When the (110) surface of NbW2Mo4 (Fmmm) (6.4 Å film) is calculated with r²SCAN, the surface energy is 3.41 J/m².

We ran r²SCAN+SOC on a neutral Nb-on-Ta antisite in TaNbPd (P4/nmm) (24-atom cell, from the pure elements) (remark: doubtful: it includes the strain energy of another functional's geometry) and found that its formation energy is 0.09 eV.

When the CaRhSb<sub>2</sub> (101) surface (P4/nmm) (7.9 Å film) is calculated with r²SCAN+rVV10 (remark: doubtful: it includes the strain energy of another functional's geometry), the surface energy is 0.73 J/m².

We ran r²SCAN+rVV10 on Mn on the Ti site in TiPd<sub>6</sub>In (P4/mmm) (1 in 4) and found that its density of states within about 0.4 eV of the Fermi level is 0.594 states/eV per atom, its spin polarisation near the Fermi level is 2.33 %, its net spin moment of the cell is 4.533 μB and its largest spin moment on one atom is 4.276 μB.

We ran r²SCAN on YPt3P (I4mm) and found that its lattice constant a is 3.983 Å, its lattice constant c is 10.93 Å, its density is 13.51 g/cm³, its mean distance to the nearest neighbour is 2.425 Å and its shortest distance between two atoms is 2.225 Å.

When the MnNi<sub>2</sub>Zn (100) surface (I4/mmm) (5.6 Å film) is calculated with r²SCAN, the density of states within about 0.2 eV of the Fermi level is 0.428 states/eV per atom, the spin polarisation near the Fermi level is -26.00 % and the largest spin moment on one atom is 4.053 μB.

We ran HSE on the Ti<sub>2</sub>FePt (110) surface (P4/mmm) (10.1 Å film) (remark: doubtful: it includes the strain energy of another functional's geometry) and found that its surface energy is 2.36 J/m².

When a neutral Ra vacancy defect in Ra<sub>2</sub>YOsO<sub>6</sub> (I4/mmm) (40-atom cell) is calculated with r²SCAN+rVV10 (remark: not the ground state), the net spin moment of the cell is 10 μB and the largest spin moment on one atom is 1.312 μB.